First-principles data

Within MEAM (force field), cubic VPd3 (Pm-3m) (+2.4% biaxial (111) strain at constant perpendicular cell length) (remark: not the ground state) is found to have a lowest zone-center optical phonon frequency (negative if imaginary) of 122.2 cm⁻¹.

tetragonal ordered Y3ZnAl0.5In1.5 (I4mm) was studied in HSE06 hybrid DFT, where its calculated bandgap energy equals 0.00 eV.

Within r2SCAN meta-GGA, Cs5CuAs2 (R-3m) is found to have a static relative permittivity of 16.1.

Within HSE06 hybrid DFT, cubic AuCu4Pd (F-43m) is found to have a formation enthalpy of -0.07 eV/atom.